Ag2 Al4 Cu1 Ir1 (P3m1, No. 156), +1% biaxial strain in the (0001) plane
functional: BEEF-vdW
density of states within about 0.2 eV of the Fermi level: 0.247 states/eV per atom
energy relative to the unstrained cell: 2.259 meV/atom
mean in-plane stress, positive in tension: 2.178 GPa

In2 Ni3 Te2 (C2/m, No. 12), +1% biaxial strain in the (100) plane
functional: r²SCAN
density of states within about 0.2 eV of the Fermi level: 0.470 states/eV per atom
energy relative to the unstrained cell: 1.335 meV/atom
mean in-plane stress, positive in tension: 1.153 GPa

Hf4 Mg1 N5 (I4/m, No. 87), -0.75% uniaxial strain along [001]
functional: GGA-PBEsol
density of states within about 0.2 eV of the Fermi level: 0.205 states/eV per atom
energy relative to the unstrained cell: 1.109 meV/atom
uniaxial stress, positive in tension: -4.449 GPa

Co3Ni (I4/mmm)
functional: GGA-PBEsol
density of states within about 0.2 eV of the Fermi level: 1.026 states/eV per atom
spin polarisation near the Fermi level: -70.75 %
largest spin moment on one atom: 1.644 μB

Gd2Zn2In (P4/mbm)
functional: HSE
density of states within about 0.2 eV of the Fermi level: 0.441 states/eV per atom
spin polarisation near the Fermi level: -31.31 %
largest spin moment on one atom: 7.317 μB

Bi2 O6 Sc1 Ti1 (R3, No. 146), on the lattice of TiBi2FeO6
functional: r²SCAN
remark: doubtful: a missing or small moment may come from starting with too little spin, or none
density of states within about 0.2 eV of the Fermi level: 0.300 states/eV per atom

Co3CuAl4 (P2/m), +3.6% uniaxial strain along [001]
functional: LDA
density of states within about 0.2 eV of the Fermi level: 0.536 states/eV per atom

C3 Si1 Ta1 V1 (P3m1, No. 156), -1% uniaxial strain along [1-100]
functional: GGA-PBEsol
density of states within about 0.2 eV of the Fermi level: 0.465 states/eV per atom
energy relative to the unstrained cell: 1.113 meV/atom
uniaxial stress, positive in tension: -2.862 GPa